{"formula": "tetragonal Co2HfSc", "sg": "P4/mmm", "xc": "PBEsol", "average DOS within approximately ±0.4 eV of the Fermi level [states/eV per atom]": 0.685, "degree of spin polarisation around EF [%]": 7.78, "largest local magnetic moment (spin contribution) [μ_B]": 0.646}
{"formula": "orthorhombic Mn (manganese)", "sg": "Cmcm", "case": "neutral H interstitial, 24-atom cell", "xc": "HSE06", "average DOS within approximately ±0.4 eV of the Fermi level [states/eV per atom]": 0.766}
{"formula": "hexagonal Ca2Cu3Ga", "sg": "P63/mmc", "case": "neutral Ca antisite on the Ga site, 36-atom cell", "xc": "PBEsol", "average DOS within approximately ±0.4 eV of the Fermi level [states/eV per atom]": 0.504}
{"formula": "rhombohedral Mo2Nb2W3", "sg": "R-3m", "xc": "r2SCAN-L", "average DOS within approximately ±0.4 eV of the Fermi level [states/eV per atom]": 0.472}
{"formula": "tetragonal Pt2Si2Zr", "sg": "P4/nmm", "case": "neutral Zr self-interstitial, 40-atom cell", "xc": "r2SCAN-L", "average DOS within approximately ±0.4 eV of the Fermi level [states/eV per atom]": 0.427}
{"formula": "tetragonal Mo4Ti7VZr4", "sg": "I4/mmm", "case": "middle pair", "xc": "HISS", "average DOS within approximately ±0.4 eV of the Fermi level [states/eV per atom]": 0.973}
{"formula": "monoclinic Ga3Y5", "sg": "C2/m", "case": "neutral Y monovacancy (site 4 of 4), 32-atom cell", "xc": "HSE06", "average DOS within approximately ±0.4 eV of the Fermi level [states/eV per atom]": 0.642}
{"formula": "HfSnS2Te2", "sg": "P3m1", "xc": "HSE06+D3(BJ)", "average DOS within approximately ±0.4 eV of the Fermi level [states/eV per atom]": 0.186}
{"formula": "rhombohedral Cu2TaTi3V6", "sg": "R3m", "xc": "r2SCAN+SOC", "average DOS within approximately ±0.4 eV of the Fermi level [states/eV per atom]": 1.119}
{"formula": "Y21Se13Cl", "sg": "P3", "xc": "r2SCAN", "average DOS within approximately ±0.4 eV of the Fermi level [states/eV per atom]": 0.666}
{"formula": "cubic Ag4PdSr", "sg": "F-43m", "case": "La-for-Sr substitution, 1 in 4", "xc": "mBEEF", "remark": "doubtful: the average over energy may be far from the value at the Fermi level itself, and can even change the other way", "average DOS within approximately ±0.4 eV of the Fermi level [states/eV per atom]": 0.323}
{"formula": "orthorhombic Ge2Ni6Si2Ti", "sg": "Amm2", "xc": "HSE06", "average DOS within approximately ±0.4 eV of the Fermi level [states/eV per atom]": 0.374, "ΔE_mix vs. P-6m2 Ni6TiGe4 and P-6m2 Ni6TiSi4 [meV atom⁻¹]": -8.671}